Calculated properties

Sn₃SSeTe (space group C2), C2 order with 71% unlike pairs by PET-OMat-S (machine-learned potential) → highest zone-centre vibration of the computed cell 171.4 cm⁻¹, energy relative to the Imm2 order -3.276 meV/atom
Fe (space group I4/mmm), -1.2% uniaxial strain along [001] by EAM (force field) → highest zone-centre vibration of the computed cell 258.2 cm⁻¹